Calculated properties

tetragonal Nb2CoIrSi2 in P-4m2 (2 + 2 superlattice) was studied in DFT-HSE06, where its enthalpy of formation equals -0.7 eV atom⁻¹.
Within DFT-PBEsol, tetragonal MoV4 in I4/m is found to have a density of states within about 0.4 eV of the Fermi energy of 1.339 states/eV per atom.
rhombohedral Ba3Sr3Sn2O2 in R-3m (2 + 2 superlattice) was studied in BEEF-vdW, where its calculated band-gap energy equals 0.0 eV.
tetragonal Pt2Pd2SiGe in P4/nmm (2 + 2 superlattice) was studied in PET-OMat-S (machine-learned potential), where its V/N equals 16 Å^3/atom.